DFT results

PET-OMAD-S+D3(BJ) (machine-learned potential) predicts that ZnS (zinc sulfide) (space group P3m1) (-1.5% biaxial strain in the (10-10) plane) has a lowest ω<sub>opt</sub>(Γ) (< 0 if imaginary) of 31.61 cm^-1. GFN1-xTB (tight binding) gives SnGe (space group P3m1) (+1.5% biaxial strain in the (11-20) plane, other dimensions held) a lowest ω<sub>opt</sub>(Γ) (< 0 if imaginary) of 25.34 cm^-1. r²SCAN predicts that GeLi<sub>2</sub>MgTe<sub>4</sub> (space group I-4) (+2% biaxial strain in the (001) plane, other dimensions held) has a lowest ω<sub>opt</sub>(Γ) (< 0 if imaginary) of 47.11 cm^-1, an average high-frequency dielectric constant of 5.956 and a static refractive index n(0) averaged over directions of 2.441. rVV10 gives MoO<sub>6</sub>SiSn<sub>2</sub> (space group R3) a lowest ω<sub>opt</sub>(Γ) (< 0 if imaginary) of 103.1 cm^-1. r²SCAN gives Ge<sub>2</sub>O<sub>7</sub>ScY (space group C2) a lowest ω<sub>opt</sub>(Γ) (< 0 if imaginary) of 91.51 cm^-1, an average high-frequency dielectric constant of 3.468 and a static refractive index n(0) averaged over directions of 1.862. GGA-PBEsol predicts that AgCdAlS<sub>3</sub> (silver cadmium aluminum sulfide) (space group Cm) has a lowest ω<sub>opt</sub>(Γ) (< 0 if imaginary) of 38.54 cm^-1. HSE12s predicts that LaLiSTe (space group R-3m) (+0.75% biaxial strain in the (10-10) plane) has a lowest ω<sub>opt</sub>(Γ) (< 0 if imaginary) of 53.44 cm^-1. PET-OMat-S+D3(BJ) (machine-learned potential) predicts that HfS<sub>6</sub>Se<sub>4</sub>Sn<sub>4</sub> (space group P3m1) (+1.5% biaxial strain in the (0001) plane, other dimensions held) has a lowest ω<sub>opt</sub>(Γ) (< 0 if imaginary) of 13.71 cm^-1.